compound; functional; E_seg at the most stable site [eV]; solute misfit volume [Å3]
B dissolved in Pt at 700 K; r2SCAN; -1.16; 9.26
I in Pt at 650 K; r2SCAN; -1.50; 8.12
Pb dissolved in Pt at 750 K; r2SCAN; -1.03; 6.91